Computed values

PBEsol on r2SCAN geometries gives the Cr_Si defect in NbSi2 (P6_222, #180) (remark: not checked against measurements) a dissolution energy of Cr with elemental bulk Cr and Si as reference states of 2.33 eV. LAK on r2SCAN geometries predicts that an O atom (bonded to 2 Ga and 1 Zn; 3.30 Å from the defect) at an O vacancy (charge 0; the missing O was bonded to 2 In and 2 Ga; nearest metals Ga at 1.8 Å, In at 1.9 Å, Ga at 2.4 Å, In at 2.6 Å and Ga at 3.4 Å) in amorphous InGaZnO4 of low density (5.53 g/cm³) (remark: such values missed their lab check; a learned potential made the glass) has a C_Q(¹⁷O) of 4.02 MHz. r2SCAN+rVV10 gives the band of the symmetric N-H stretch of weakly hydrogen-bonded NH2 bonded to Hf and Si (one mode per cell) at the reacting site after the step N-H* + HfCl4 → N-HfCl3* + HCl on NH2/NH-terminated β-Si3N4(0001) (6.0 NH2 nm⁻², 6.0 NH nm⁻²) (computational cell 1.5 nm² in area) (remark: such values missed their lab check in r2SCAN+rVV10; the product may have lower forms) a harmonic vibrational wavenumber ν̃ of 3458 1/cm and a harmonic frequency ω of the deuterated analog (D for H) of 2501 1/cm. HSE06 on r2SCAN geometries gives an O atom (bonded to 2 In and 1 Ga; 3.09 Å from the defect) at an O vacancy with one H 2.9 Å away (charge -1; as H on metal; the missing O was bonded to 2 In and 2 Ga; the metals nearest to the vacant site are Zn at 0.9 Å, In at 2.2 Å, In at 2.4 Å, Ga at 2.6 Å and Zn at 3.4 Å) in amorphous In-Ga-Zn oxide (In:Ga:Zn = 2:3:1) (remark: such values missed their lab check; a learned potential made the glass; metals trap two of the electrons, and in HSE06 such forms are almost never as stable as charge +1) a C_Q(¹⁷O) of 5.23 MHz. HSE06 + transition-state theory with a kT/h prefactor predicts that an ordinary Si-Si bond in the interfacial region of SiO2 on relaxed Si0.5Ge0.5(001) (0.7 Å into the Si0.5Ge0.5 from interface 2, total charge +1, reaction: Si-H-Si → Si-Si + H on a nearby anion) (remark: one path at one site in one model; the products have a lower arrangement; not checked against measurements) has a log10 of the ZPE-corrected reverse rate constant in s⁻¹ at 125 °C of -2.9 and a log10 of the ZPE-corrected reverse rate constant in s⁻¹ at 400 °C of 3.8. HSE06 gives interstitial O in amorphous In-Zn oxide (In:Zn = 2:1) (remark: a learned potential made the glass; not checked against measurements, and a related check on crystals missed) a σ[ε(0/-2)], site-to-site of 0.18 eV. TASK predicts that an interface-adjacent O interstitial in the Al2O3/GaN(0001) heterostructure (0.0 Å into the GaN from interface 2, the N face, (000-1), of GaN against Al2O3, bonded to 3 Ga at charge +2, bonded to 3 Al at charge -2) (remark: one site in one model; a metastable level in HSE06; not converged with the cell's size; the same calculation in HSE06 missed its lab check) has a defect transition level (0/-1) above EV of GaN of 1.50 eV. RPBE//rev-vdW-DF2 predicts that Al(N(CH3)2)3 adsorbed on Al-terminated θ-CuAl2(001) precovered with 6.6 I per nm² (slab area 1.83 × 10⁻¹⁴ cm² per cell) (remark: the same calculation in rev-vdW-DF2 missed its lab check on clean surfaces) has an adsorption energy E_ads (negative = bound) of 0.41 eV.